Simulation summary

manganese zinc tin oxide MnZnSn2O6 (R3); DFT-PBEsol; E_form: -1.6 eV per atom
zirconium titanium niobium germanide Zr2TiNbGe2 (P-4m2); WC (remark: doubtful: it includes the strain energy of another functional's geometry); E_form: -0.8 eV per atom
GaAlNAs (Pmn21); optB88-vdW (remark: doubtful: it includes the strain energy of another functional's geometry); E_form: -0.6 eV per atom
MgLu3Y2 (P4/mmm); SevenNet-l3i5 (machine-learned potential); E_form: 0.0 eV per atom
Pb3Sn2S3Se2 (R3m); DFT (r2SCAN); E_form: -0.6 eV per atom
Si2SO3 (C2); RPA@r2SCAN; E_form: -2.4 eV per atom
manganese hafnium chloride MnHfCl6 (R-3); DFT (LDA) (remark: doubtful: it includes the strain energy of another functional's geometry); E_form: -1.6 eV per atom
Zr2RhHg (P4/mmm); hybrid DFT (HSE06) (remark: doubtful: it relaxed to a cell whose proportions differ from the given one's by over 8%); E_form: -0.5 eV per atom
BeZn3S2Se2 (R3m); DFT-PBEsol; E_form: -0.8 eV per atom
HgZn3SSe3 (Cm); hybrid DFT (HSE06); E_form: -0.7 eV per atom
intermetallic AgAuSn (F-43m); r2SCAN-L; E_form: 0.0 eV per atom
tantalum zirconium titanium nitride TaZr2TiN2 (Amm2); hybrid DFT (HSE06) (remark: doubtful: it includes the strain energy of another functional's geometry); E_form: -1.2 eV per atom
intermetallic TiNbNi8Ga2 (P-1); PET-OMat-S (machine-learned potential); E_form: -0.3 eV per atom
intermetallic LiYPtSn (F-43m); PET-OMat-S+D3(BJ) (machine-learned potential); E_form: -1.0 eV per atom
CsBaSrO6I (R3); SCAN+rVV10 (remark: doubtful: it includes the strain energy of another functional's geometry); E_form: -2.0 eV per atom
lanthanum lead tin oxide La2PbSnO6 (R-3); BLYP; E_form: -2.5 eV per atom
lithium tin arsenide LiSnAs (R-3m); SevenNet-0 (machine-learned potential); E_form: -0.4 eV per atom
ordered W0.75Mo0.25S2 (Pmm2); DFT (r2SCAN) (remark: doubtful: it includes the strain energy of another functional's geometry); E_form: -0.9 eV per atom
ZrRh3B (Pm-3m); hybrid DFT (HSE06); E_form: -1.0 eV per atom
InHBrI (R3m); rev-vdW-DF2; E_form: -0.3 eV per atom
WRu2Cu (Fm-3m); hybrid DFT (HSE06) (remark: doubtful: it includes the strain energy of another functional's geometry); E_form: 0.0 eV per atom
intermetallic TiV2Ir (P4_2/mmc); DFT (r2SCAN); E_form: -0.6 eV per atom
palladium boride Pd2B (C2/m); revTPSS (remark: doubtful: it includes the strain energy of another functional's geometry); E_form: -0.2 eV per atom
Hf3S4Se2 (P31m); DFT (LDA); E_form: -1.6 eV per atom
InGa4AlSb6 (P3m1); DFT-PBEsol; E_form: -0.1 eV per atom
Ga3AlP2Bi2 (R3m); rev-vdW-DF2 (remark: doubtful: it includes the strain energy of another functional's geometry); E_form: -0.1 eV per atom
Al3InSi2S2 (C2); DFT-PBEsol; E_form: -0.3 eV per atom
CuAuZnGeSe4 (I-4); MS1 (remark: doubtful: it includes the strain energy of another functional's geometry); E_form: -0.2 eV per atom
palladium nickel boride PdNiB2 (Pmn2_1); optB86b-vdW; E_form: -0.1 eV per atom
Mg2Ni3Si Laves phase; DFT-PBEsol; E_form: -0.5 eV per atom
BaRh3B2 (P6/mmm); hybrid DFT (HSE06) (remark: doubtful: it includes the strain energy of another functional's geometry); E_form: -0.6 eV per atom
Tl2SeBr6 (I4/m); r2SCAN+rVV10 (remark: doubtful: it includes the strain energy of another functional's geometry); E_form: -0.7 eV per atom